[PBEsol+D3] ordered CaMg₀.₅Hg₀.₅NI in Cmm2: electron effective mass = 0.37 m_e
[PBEsol+U] scandium copper gallium oxide (ScCu₂GaO₄) in C2/m: electron effective mass = 0.46 m_e
[mBJ] calcium nickel tungsten oxide (Ca₂NiWO₆) in I4/m: electron effective mass = 1.39 m_e
[GFN1-xTB (tight binding)] ordered Ge₀.₁Si₀.₉ in Cm, +1% uniaxial strain along [010]: electron effective mass = 0.37 m_e
[r2SCAN meta-GGA] yttrium lutetium oxide (YLuO₃) in P3m1, -1% biaxial strain in the (0001) plane (remark: doubtful): electron effective mass = 0.80 m_e
[DFT (PBEsol)] LaHfNO2 in I212121: electron effective mass = 0.64 m_e
[mBJ] ordered Mg₀.₅Zn₀.₅GeO₃ in R3: electron effective mass = 0.38 m_e
[DFT (PBE)] ordered Ge₀.₁₈₇₅Si₀.₈₁₂₅ in Pm, +1.5% biaxial strain in the (001) plane (remark: doubtful): electron effective mass = 0.28 m_e
[DFT (PBEsol)] ordered Cd₀.₂Zn₀.₈Se in R3m: electron effective mass = 0.08 m_e
[DFT (PBE)] ScAlO₃ (scandium orthoaluminate) in C2/c: electron effective mass = 2.35 m_e
[GLLB-SC] magnesium cadmium chloride (Mg₂CdCl₆) in C2/m: electron effective mass = 0.70 m_e
[DFT-LDA] SnS (stannous sulfide), two-dimensional crystal: electron effective mass = 0.95 m_e